Calculated properties

| compound | symmetry | system | functional | ΔH$_f$ [eV per atom] |
|---|---|---|---|---|
| Sc2BiSb | P3m1 | P3m1 order with 12% unlike pairs | PBEsol | -0.85 |
| VS$_2$H | R3m, rhombohedral | - | HSE06+D3(BJ) | -0.81 |